First-principles data

cubic Laves phase Be$_2$Cu; HISS+SOC; density of states N(E) averaged over approximately E$_F$ ± 0.2 eV: 0.131 states/eV per atom